Compound, System, Method, Remark, Mean tilt of the tails from the surface normal [degrees]
clean α-Al2O3(1-102) surface, "ordered monolayer of the amine C4H11N (R-NH2 → RNH2*, R = butyl), 2.74 molecules per nm², 2 per cell", rev-vdW-DF2, this kind of calculation missed its lab check; such tilts were far too large, 78.5